First-principles data

[r²SCAN] orthorhombic F2 I1 Na1 Pb1 [Cmcm]: atomic volume = 22.4 Å³/atom
[r2SCAN+rVV10] triclinic C10H30N4NiO6 [P-1]: atomic volume = 7.8 Å³/atom